{"formula": "tetragonal MnAg2AuS4 (manganese silver gold sulfide)", "sg": "I-42m", "case": "+0.5% (001) biaxial strain", "xc": "DFT (PBEsol)", "mean atomic volume [Å³ per atom]": 20.5}
{"formula": "hexagonal Mo-Ru-Co compound MoRu3Co2", "sg": "P-6m2", "xc": "HISS", "remark": "doubtful", "frequency of the lowest Γ-point optical mode (negative values denote imaginary frequencies) [cm⁻¹]": 57.88}
{"formula": "monoclinic Ba1 F6 Te1", "sg": "C2/m", "xc": "hybrid DFT (HSE06)", "remark": "doubtful", "calculated energy band gap [eV]": 5.65}
{"formula": "tetragonal Hf-Zr-Mo-Rh compound HfZrMoRh", "sg": "P4mm", "xc": "DFT (PBEsol)", "density of states N(E) averaged over approximately EF ± 0.2 eV [states/eV per atom]": 0.823, "average vF [10⁵ m/s]": 3.391, "Hill shear modulus [GPa]": 58.27, "VRH-averaged elastic modulus E [GPa]": 157.8, "c11 [GPa]": 239.5, "c12 [GPa]": 177.7}
{"formula": "β-Ga2Se3", "sg": "Cc", "case": "+1.6% biaxial strain in the (001) plane, other dimensions held", "xc": "DFT (r2SCAN)", "strain energy per atom [meV/atom]": 3.178, "average of the two in-plane principal stresses (tension taken as positive) [GPa]": 1.209}
{"formula": "BaRh2Sb2", "sg": "I4/mmm", "xc": "TM", "density of states N(E) averaged over approximately EF ± 0.2 eV [states/eV per atom]": 0.703}
{"formula": "hexagonal Pt-Au compound PtAu3", "sg": "P-6m2", "xc": "rSCAN", "density of states N(E) averaged over approximately EF ± 0.2 eV [states/eV per atom]": 0.365, "average vF [10⁵ m/s]": 9.507}
{"formula": "LuTiNO2", "sg": "I212121", "case": "on the lattice of LaTiNO2", "xc": "r2SCAN+D3(BJ)", "remark": "without LO-TO splitting", "highest Γ-point phonon frequency [cm⁻¹]": 791}